Calculated properties

IrH(PF3)4 adsorbed on Ir(111) precovered with 5.6 NH per nm², 1.61 nm² cell by r2SCAN+rVV10//rev-vdW-DF2 (remark: the same calculation in rev-vdW-DF2 missed its lab check on clean surfaces; the layer has a lower arrangement that the search missed; the search may have missed a lower arrangement of the layer) → adsorption energy (negative values indicate binding) -1.03 eV
amorphous Nb2O5, one H2O molecule, at one cell's lowest site, centred 2.4 Å from the nearest atom of the undisturbed glass, closest contact H to O 1.64 Å by r2SCAN+rVV10 (remark: not checked against measurements; a learned potential made the glass; for the intact gas, which may also react with the glass) → solution energy (relative to the free gas, negative if bound) -1.47 eV, ΔZPE of dissolution 0.11 eV
addition MoOCl3(g) + Si2H6(g) → Mo(SiH3O)(SiH3)Cl3(g) by PBE0-D3(BJ)//ωB97X-D3(BJ) (ωB97X-V for some structures) (remark: not checked against measurements) → doublet TS enthalpy relative to isolated reactants (T = 298 K) 65.2 kJ/mol
amorphous multicomponent oxide with In, Ga and Zn cations in a mole ratio of 2:1:2, O atom (bonded to 3 In and 1 Ga; 3.24 Å from the defect) at an O vacancy holding two H (charge +2; as one H on metal and a hydroxyl; the missing O was bonded to 3 In and 1 Zn; nearest metals Zn at 1.9 Å, In at 2.1 Å, In at 2.2 Å, Ga at 3.7 Å and In at 3.8 Å) by HSE06 on r2SCAN geometries (remark: such values missed their lab check; a learned potential made the glass) → C_Q (e²qQ/h) of ¹⁷O -4.52 MHz
clean (001)-oriented monoclinic HfO2 surface, C atom (bonded to 2 O, and to O and Hf of the surface) of intact adsorbed CO2, coverage = 0.95/nm2 by PBEsol ΔSCF on r2SCAN+rVV10 geometries (remark: not checked against measurements; the surface is metastable, as it has a lower form; less sure, as electrons probably drifted into a level that the hole pulls down) → shift in C 1s core ionisation energy relative to carbon attached to 2 O in CO2 gas -1.79 eV
clean θ-TaN(0001) (Ta-terminated), ordered monolayer of the thiol C12H26S (R-SH → RS* + ½ H2, R = dodecyl), 5.38 molecules/nm², 2 per cell by BEEF-vdW on rev-vdW-DF2 geometries (remark: not checked against measurements; the uncoated surface has a lower, rebuilt form) → average reaction energy per adsorbate (uncoated surface and gas as reference, negative = favourable) -2.90 eV
orthorhombic NiGe (space group Pnma, orthorhombic), MnP structure with b < a < c, under uniaxial tensile stress in the [001] direction by DFT (r2SCAN) → true stress at 1% elongation 1.14 GPa, true stress at 2.5% elongation 3.04 GPa, true stress at 5% elongation 5.25 GPa, true stress at 6.2% elongation 6.14 GPa, true stress at 6.9% elongation 6.44 GPa, true stress at 7.5% elongation 6.59 GPa
amorphous Si3N4 with 4.3 NH2 and 4.3 NH per nm², band of the antisymmetric Si-N stretch of N bonded to Hf and three Si (the lower in wavenumber of 2 such; one mode per cell) at the reacting site after the step N-H* + HfCl4 → N-HfCl3* + HCl, 1.2 nm² cell by DFT-PBEsol (remark: one small patch, and a learned potential made the glass; the product may have lower forms) → mean internuclear distance r of the bonds taking part in the stretch 1.792 Å
amorphous In-Zn-O with In:Zn = 1:2, O atom (bonded to 2 In and 2 Zn; 2.78 Å from the defect) at an O vacancy (charge 0; the missing O was bonded to 5 Zn; nearest metals Zn at 1.7 Å, Zn at 1.8 Å, Zn at 2.0 Å, Zn at 2.1 Å and Zn at 2.5 Å) by LAK on r2SCAN geometries (remark: such values missed their lab check; a learned potential made the glass; it may ionize in a larger cell) → C_Q (e²qQ/h) of ¹⁷O -1.44 MHz
one H2 molecule on free-standing monolayer h-BN with a triangular 16-atom hole (ten B and six N) whose 12 rim atoms are replaced by O, relaxed defect asymmetric between its two sides, one designated the upper by rev-vdW-DF2 on r2SCAN+rVV10 geometries (remark: r2SCAN+rVV10 missed its lab check on the few such cases measured) → physisorption energy on the upper side, negative if bound -0.053 eV
β-Ga2O3 (space group C2/m, monoclinic), Hf(Ga)-O(i) complex, lowest-energy configuration for each charge state by DD-r2SCAN (remark: the pair may not be bound; the supercell may bias an open shell's anisotropy; not checked against measurements) → lowest principal value of the force dipole tensor at defect charge q = +2, Fermi level at the top of the valence band (positive when it dilates the crystal) 15.7 eV, median eigenvalue of P_ij for q = +2 and E_F = E_v (positive = lattice expansion) 20.6 eV, largest eigenvalue of the defect force-dipole tensor at charge +2, with the Fermi level at the valence band edge (positive when the defect expands the lattice) 22.8 eV
ferroelectric t-PbTiO3(001) (space group P4mm) between O-terminated IrO2(110) electrodes in short circuit, 11 cation planes thick, ending in TiO2, rutile IrO2 strained to fit the film, abrupt single-domain model by r2SCAN+rVV10 (remark: not checked against measurements) → mean out-of-plane polar cation–anion displacement δ_z in the bulk crystal 0.41 Å
the gas-phase protolysis Pt(CH3)2(cod) + HN(CH3)2 → Pt(N(CH3)2)(CH3)(cod) + CH4, cod: 1,5-cyclooctadiene by PW6B95-D3(BJ)//ωB97X-D3(BJ) (remark: the same calculation in ωB97M-V missed its lab check on transition metals' reaction enthalpies) → ΔH_rxn at 298 K -7.4 kJ/mol
CHCCHCC* dissociation to CCCHCC* + H* on the RuAl(110) surface exposing both Al and Ru by harmonic transition-state theory on optB88-vdW//rev-vdW-DF2 (remark: the same calculation in rev-vdW-DF2 missed its lab check on barriers) → log10 k_fwd (s⁻¹) at 200 °C 4.3, log10 k_fwd (s⁻¹) at 300 °C 5.9, log10 k_fwd (s⁻¹) at 400 °C 7.0, log10(k_rev/s⁻¹) at 300 °C, per site at unit coverages 7.6
SiH3N(CH3)2 on Si-terminated NiSi2(111) with 3.5 preadsorbed N(CH3)2 per nm², surface cell area 1.15 nm² by RPBE//rev-vdW-DF2 (remark: the same calculation in rev-vdW-DF2 missed its lab check on clean surfaces; it binds differently on the clean surface) → coverage-induced change in adsorption energy from the clean surface (positive if weaker) 0.33 eV
cubic BN (F-43m) with Si on 1.56% of the N sites (1.3×10²¹ cm⁻³), periodic array of neutral dopants, at the undoped r2SCAN lattice, site symmetry 3m, no spin-orbit coupling by DFT (r2SCAN) (remark: not checked against measurements; another form is close in energy, and other methods may prefer it) → calculated mean energy of the second-lowest minority-spin in-gap impurity band relative to the VBM 2.65 eV, calculated bottom of the second-lowest minority-spin impurity band in the forbidden gap, referenced to the valence band top 2.41 eV, calculated E_top − E_VBM of the second-lowest minority-spin impurity band in the gap 2.87 eV, filling of the second-lowest minority-spin dopant-induced band in the gap 0.0 %, localisation on Si of the second-lowest minority-spin in-gap impurity band 27 %, percentage of the second-lowest-energy minority-spin dopant-induced gap band residing on atoms next to silicon 33 %
reaction Mo(CH2CHCH2)Cp(CO)2* → MoCp(CO)2* + CH2CHCH2* on Mo(321) precovered with 10.8 NH per nm², surface cell area 1.67 nm² by harmonic transition-state theory on RPBE//rev-vdW-DF2 (remark: an adsorbed state may be short-lived; it may split as it lands; only an estimate, as no saddle converged; may be too fast, as any rise to the separated fragments isn't counted; the reactant is unbound in this method, so this means little) → log10 k_fwd (s⁻¹) at 200 °C -11.1, log10 k_fwd (s⁻¹) at 300 °C -7.1, log10 k_fwd (s⁻¹) at 400 °C -4.3
single interstitial Na atom in a-HfO2, electron chemical potential at midgap by PBEsol on r2SCAN geometries (remark: not checked against measurements; a learned potential made the glass) → ground-state charge state 1 e
amorphous In-Ga-O with In:Ga = 1:5, O atom (bonded to 2 In and 2 Ga; 3.91 Å from the defect) at an O vacancy (charge +2; the missing O was bonded to 1 In and 2 Ga; nearest metals Ga at 2.1 Å, Ga at 2.3 Å, In at 2.4 Å, Ga at 3.1 Å and Ga at 3.2 Å) by DFT (r2SCAN) (remark: such values missed their lab check; a learned potential made the glass; includes a lasting rearrangement of the glass) → C_Q (e²qQ/h) of ¹⁷O 2.49 MHz, asymmetry η_Q of the quadrupole coupling tensor 0.71
wurtzite BeO (space group P6_3mc, hexagonal), Ag(i) defect by G0W0 from r2SCAN + r2SCAN relaxation energies (remark: a lower state may be missing; less sure for a partly filled d or f shell; the carriers may be the host's own; an unsure finite-size correction; the host's gap may be too narrow; not converged with the cell's size; not checked against measurements) → double donor level (2+/+) above E_v 2.24 eV
Li-Ti co-doped h-BN-like GaN (8.33% Li, 16.7% Ti of cation sites), constrained to be planar, zero pressure, one Ga36Ti8Li4N48 SQS by r2SCAN+rVV10 → CN_eff(Ga) 3.9, mean bond length at Ga sites 1.965 Å, CN_eff(Ti) 4.2, mean bond length at Ti sites 1.970 Å, CN_eff(Li) 4.3, mean bond length at Li sites 2.073 Å
nitrogen vacancy near the Al2SiO5/GaN(0001) interface, 1.5 Å into GaN from interface 1, Ga-face GaN (0001) / Al2SiO5, 4-fold Ga coordination by hybrid DFT (HSE06) (remark: one site in one model; a metastable level; the defect moves or rebonds away from this site; includes a wider rearrangement of the stack; not converged with the cell's size; this method missed its lab check) → trap energy E_T − E_V for the +3/+2 transition, with respect to the GaN valence band 2.68 eV, trap depth below the GaN conduction band edge, +3/+2 transition 0.53 eV, (+3/+2) charge transition level above the a-Al2SiO5 VBM 3.47 eV, trap depth below the conduction band of amorphous Al2SiO5, +3/+2 transition 2.25 eV, trap energy E_T − E_V for the +2/+1 transition, with respect to the GaN valence band 2.08 eV, trap depth below the GaN conduction band edge, +2/+1 transition 1.13 eV
GaN, Cl(i) defect, charge state +1 by DFT (r2SCAN) → Cl–N distance to the 2nd nearest N atom 2.37 Å, k_stretch(Cl–N) for the 2nd closest N atom to Cl 4.0 eV/Å²
amorphous In-Ga-O with In:Ga = 1:1, O atom (neighbours Ga at 1.89 Å (which has 4 O), Ga at 1.92 Å (4 O), Ga at 1.97 Å (5 O); 2.43 Å from the defect) at an O vacancy holding one H (charge +1; as H on metal; the missing O was bonded to 3 Ga; nearest metals Ga at 1.7 Å, Ga at 2.0 Å, Ga at 2.3 Å, Ga at 3.3 Å and In at 3.5 Å) by LAK on r2SCAN geometries (remark: such values missed their lab check; a learned potential made the glass) → C_Q (e²qQ/h) of ¹⁷O 4.48 MHz, asymmetry η_Q of the quadrupole coupling tensor 0.49